Simulation summary

beta-Ga2O3, N_{O}–Fe_{Ga} center, charge +1, spin 5/2, on the Ga site with 6 O at a mean 2.00 Å and the O site with 3 Ga at a mean 1.87 Å, about Cs symmetry, nucleus: Ga with 3 O at 1.83 to 1.86 Å and 1 N at 1.96 Å, 3.39 Å from the atom with the most spin, mean of 2 alike
functional: r²SCAN on HSE06 geometries
remark: the isotropic part lacks core polarization; in a test radical the isotropic part was over 25% off the all-electron value
gallium-69 contact hyperfine constant: 3.99 MHz
Ga-69 dipolar hyperfine constant A_dip (A∥ = A_iso + 2A_dip): 0.60 MHz

zinc-blende GaP (F-43m, no. 216), V_{P}–Si_{Ga} center, charge -1, spin 1/2, about C1 symmetry, nucleus: Ga with 4 P at 2.36 to 2.37 Å, 3.99 Å from the atom with the most spin
functional: r²SCAN on HSE06 geometries
remark: a lower, rearranged state exists; the isotropic part lacks core polarization; in a test radical the isotropic part was over 25% off the all-electron value
gallium-69 contact hyperfine constant: 120 MHz
Ga-69 dipolar hyperfine constant A_dip (A∥ = A_iso + 2A_dip): 6.33 MHz

wurtzite GaN (P63mc), Mn on Ga's site next to Sc on Ga's site, charge 0, spin 2, about Cs symmetry, nucleus: Ga with 4 N at 1.92 to 1.95 Å, 3.22 Å from the atom with the most spin, mean of 2 alike
functional: r²SCAN on HSE06 geometries
remark: the isotropic part lacks core polarization; in a test radical the isotropic part was over 25% off the all-electron value
gallium-69 contact hyperfine constant: 18.7 MHz
Ga-69 dipolar hyperfine constant A_dip (A∥ = A_iso + 2A_dip): 1.08 MHz

cubic GaAs, V_{As}–Ga_{As} center, charge +2, spin 1/2, about Cs symmetry, nucleus: Ga with 4 Ga at 2.35 to 2.46 Å, part of the defect and with the most spin
functional: PBEsol on HSE06 geometries
remark: probably depends on the cell's size; the isotropic part lacks core polarization
gallium-69 contact hyperfine constant: -20.1 MHz
Ga-69 dipolar hyperfine constant A_dip (A∥ = A_iso + 2A_dip): 56.9 MHz